DD-PBE0 on HSE06 geometries predicts that Zn substituting for Ga neighboring Mg substituting for Ga (Zn_{Ga}–Mg_{Ga}) in α-GaN (charge -1, spin 1/2, about C1 symmetry, nucleus: Ga with 4 N at 1.94 to 1.96 Å, 4.86 Å from the atom with the most spin) (remark: the isotropic part lacks core polarization) has an A_iso(⁶⁹Ga) of -19.0 MHz and a Ga-69 dipolar hyperfine constant A_dip (A∥ = A_iso + 2A_dip) of 4.02 MHz. PBEsol on HSE06 geometries predicts that an interstitial W atom (Wᵢ) in zinc-blende GaAs in F-43m, no. 216 (charge +2, spin 1, about C3v symmetry, nucleus: Ga with 4 As at 2.40 to 2.55 Å and 1 W at 2.56 Å, 2.56 Å from the atom with the most spin) (remark: the isotropic part lacks core polarization) has an A_iso(⁶⁹Ga) of -46.5 MHz and a Ga-69 dipolar hyperfine constant A_dip (A∥ = A_iso + 2A_dip) of -0.40 MHz.